formula	symmetry	method	volume per atom [Å³ per atom]
IrGa2O5	No. 10	r2SCAN+rVV10	11.1
PtZnS2	No. 10	r2SCAN+rVV10	19.5
Cu3LiCs2F12	No. 166	r2SCAN+U	14.4
IrTa2O7	P21/c	r2SCAN+rVV10	11.4
Bi2InCdBa	No. 119	r2SCAN+rVV10	33.4
Al2NbTi2	No. 11	DFT (r2SCAN)	16.6
CuGa2Si2	P63/mmc	DFT (r2SCAN)	18.5
TaScO3S	No. 8	r2SCAN+rVV10	13.4
Bi3V16O32	P1	r2SCAN+U	11.4
AgMn5Ge4	No. 38	DFT (r2SCAN)	16.6
RhV6Hf	No. 1	DFT (r2SCAN)	14.3
NbP2Se7	No. 66	r2SCAN+rVV10	26.8
Sc3MgSi	I4/mmm	DFT (r2SCAN)	21.5
BeSiB2N4	Pc	DFT (r2SCAN)	7.0
Ga7Ge2	No. 64	DFT (r2SCAN)	19.6
Cr4Li3O8	No. 1	r2SCAN+U	9.2